Crystal; Case; Theory; Remark; Result
amorphous InGaZnO4 of low density (4.75 g/cm³); "Ga atom (bonded to 4 O; 3.18 Å from the defect) at an O vacancy holding two H (charge +2; as one H on metal and a hydroxyl; the missing O was bonded to 2 In, 1 Ga and 1 Zn; nearest metals Ga at 1.9 Å, In at 2.2 Å, In at 2.6 Å, Zn at 2.6 Å and Zn at 3.5 Å)"; HSE06 on r²SCAN geometries; "such values missed their lab check; a learned potential made the glass"; ⁷¹Ga C_Q -16.7 MHz
amorphous Ga-Zn mixed oxide with a molar Ga-to-Zn ratio of 1:2; Ga atom (bonded to 4 O at 1.80 to 1.91 Å), defect-free, melt-quenched sample 2; HSE06 on r²SCAN geometries; "such values missed their lab check; a learned potential made the glass"; ⁷¹Ga C_Q -19.8 MHz
a-In–Ga–Zn–O with cation ratio In:Ga:Zn = 4:1:1; "Ga atom (bonded to 4 O; 2.46 Å from the defect) at interstitial H (charge +1; as a hydroxyl; nearest metals Ga at 2.5 Å, In at 2.5 Å, In at 2.5 Å, Zn at 2.7 Å and In at 3.3 Å)"; LAK on r²SCAN geometries; "such values missed their lab check; a learned potential made the glass"; ⁷¹Ga C_Q 9.5 MHz
a-In–Ga–Zn–O with cation ratio In:Ga:Zn = 1:2:1; "Ga atom (bonded to 5 O; 3.51 Å from the defect) at an O vacancy holding one H (charge +1; as H on metal; the missing O was bonded to 1 In and 2 Ga; nearest metals Ga at 1.8 Å, In at 1.9 Å, Ga at 2.2 Å, Ga at 3.6 Å and Ga at 3.7 Å)"; HSE06 on r²SCAN geometries; "such values missed their lab check; a learned potential made the glass; includes a lasting rearrangement of the glass"; ⁷¹Ga C_Q -30.4 MHz
amorphous In-Ga mixed oxide with a molar In-to-Ga ratio of 3:1; Ga atom (bonded to 4 O at 1.80 to 1.92 Å) (the higher in coupling of 2 such), defect-free, melt-quenched sample 3; HSE06 on r²SCAN geometries; "such values missed their lab check; a learned potential made the glass"; ⁷¹Ga C_Q 21.8 MHz
amorphous In-Ga-Zn oxide (In:Ga:Zn = 2:1:2); "Ga atom (bonded to 4 O; 3.94 Å from the defect) at an O vacancy (charge 0; the missing O was bonded to 2 In and 2 Zn; nearest metals Zn at 1.6 Å, Zn at 1.7 Å, In at 1.9 Å, In at 2.6 Å and Ga at 3.4 Å)"; DFT-r2SCAN; "such values missed their lab check; a learned potential made the glass"; "⁷¹Ga C_Q -9.1 MHz; asymmetry parameter η of the electric field gradient tensor 0.64"
amorphous Ga2O3; "Ga atom (bonded to 4 O; 3.03 Å from the defect) at an O vacancy holding two H (charge +2; as one H on metal and a hydroxyl; the missing O was bonded to 3 Ga; nearest metals Ga at 1.8 Å, Ga at 1.9 Å, Ga at 2.4 Å, Ga at 3.1 Å and Ga at 3.5 Å)"; LAK on r²SCAN geometries; "such values missed their lab check; a learned potential made the glass; the sign means little, as η is near 1"; ⁷¹Ga C_Q 17.5 MHz
amorphous In-Ga-Zn oxide (In:Ga:Zn = 2:3:1); "Ga atom (neighbours O at 1.82, 1.83 and 1.88 Å; H at 1.54 Å; nearest metal Ga at 2.95 Å; 1.54 Å from the defect) at an O vacancy holding one H (charge -1; as H on metal; the missing O was bonded to 1 In and 2 Ga; nearest metals Ga at 1.8 Å, Ga at 1.8 Å, In at 2.1 Å, Ga at 3.6 Å and Ga at 3.6 Å)"; HSE06 on r²SCAN geometries; "such values missed their lab check; a learned potential made the glass; it may ionize in a larger cell; metals trap two of the electrons, and in HSE06 such forms are almost never as stable as charge +1"; "⁷¹Ga C_Q -15.9 MHz; asymmetry parameter η of the electric field gradient tensor 0.76"
amorphous In-Ga mixed oxide with a molar In-to-Ga ratio of 1:2; "Ga atom (bonded to 4 O; to 5 O without the defect; 2.58 Å from the defect) at an O vacancy holding two H (charge +2; as one H on metal and a hydroxyl; the missing O was bonded to 1 In and 2 Ga; nearest metals Ga at 1.8 Å, In at 2.1 Å, Ga at 2.2 Å, In at 3.3 Å and Ga at 3.6 Å)"; DFT-r2SCAN; "such values missed their lab check; a learned potential made the glass; the structure isn't a minimum in HSE06"; "⁷¹Ga C_Q 15.9 MHz; asymmetry parameter η of the electric field gradient tensor 0.29"
amorphous In-Ga mixed oxide with a molar In-to-Ga ratio of 1:1; "Ga atom (bonded to 4 O; 2.92 Å from the defect) at interstitial H (charge -1; as a hydroxyl; nearest metals Ga at 2.4 Å, In at 2.6 Å, Ga at 2.9 Å, Ga at 3.0 Å and Ga at 3.1 Å)"; HSE06 on r²SCAN geometries; "such values missed their lab check; a learned potential made the glass; metals trap two of the electrons, and in HSE06 such forms are almost never as stable as charge +1; includes a lasting rearrangement of the glass"; ⁷¹Ga C_Q 17.9 MHz
amorphous In-Ga mixed oxide with a molar In-to-Ga ratio of 1:5; Ga atom (bonded to 4 O at 1.82 to 1.87 Å) (the lower in coupling of 2 such), defect-free, melt-quenched sample 2; LAK on r²SCAN geometries; "such values missed their lab check; a learned potential made the glass"; ⁷¹Ga C_Q 12.6 MHz
a-In–Ga–Zn–O with cation ratio In:Ga:Zn = 3:1:2; Ga atom (bonded to 4 O at 1.82 to 1.87 Å) (the higher in coupling of 2 such), defect-free, melt-quenched sample 5; DFT-r2SCAN; "such values missed their lab check; a learned potential made the glass"; "⁷¹Ga C_Q 12.1 MHz; asymmetry parameter η of the electric field gradient tensor 0.87"
a-In–Ga–Zn–O with cation ratio In:Ga:Zn = 1:1:2; "Ga atom (bonded to 4 O; 3.82 Å from the defect) at interstitial H (charge +1; as a hydroxyl; nearest metals Zn at 2.3 Å, In at 2.5 Å, Zn at 2.6 Å, In at 2.7 Å and Zn at 3.2 Å)"; LAK on r²SCAN geometries; "such values missed their lab check; a learned potential made the glass"; ⁷¹Ga C_Q -17.9 MHz
amorphous In-Ga mixed oxide with a molar In-to-Ga ratio of 2:1; "Ga atom (bonded to 5 O; 3.27 Å from the defect) at interstitial H (charge -1; as a hydroxyl; nearest metals In at 2.4 Å, In at 2.5 Å, In at 2.6 Å, Ga at 2.8 Å and In at 3.1 Å)"; DFT-r2SCAN; "such values missed their lab check; a learned potential made the glass; the structure isn't a minimum in HSE06; it may ionize in a larger cell; metals trap two of the electrons, and in HSE06 such forms are almost never as stable as charge +1"; "⁷¹Ga C_Q 25.8 MHz; asymmetry parameter η of the electric field gradient tensor 0.10"
a-In–Ga–Zn–O with cation ratio In:Ga:Zn = 1:3:2; "Ga atom (bonded to 4 O; 2.93 Å from the defect) at an O vacancy holding one H (charge -1; as H on metal; the missing O was bonded to 2 In and 1 Ga; nearest metals Ga at 1.8 Å, In at 1.8 Å, In at 2.0 Å, Ga at 3.2 Å and Ga at 3.2 Å)"; DFT-r2SCAN; "such values missed their lab check; a learned potential made the glass; it may ionize in a larger cell; metals trap two of the electrons, and in HSE06 such forms are almost never as stable as charge +1"; "⁷¹Ga C_Q 14.3 MHz; asymmetry parameter η of the electric field gradient tensor 0.82"
amorphous In-Ga-Zn oxide (In:Ga:Zn = 2:2:1); "Ga atom (bonded to 4 O; 2.70 Å from the defect) at interstitial H (charge +1; as a hydroxyl; nearest metals In at 2.4 Å, In at 2.6 Å, Ga at 2.7 Å, In at 3.1 Å and In at 3.3 Å)"; DFT-r2SCAN; "such values missed their lab check; a learned potential made the glass; includes a lasting rearrangement of the glass"; "⁷¹Ga C_Q 13.3 MHz; asymmetry parameter η of the electric field gradient tensor 0.31"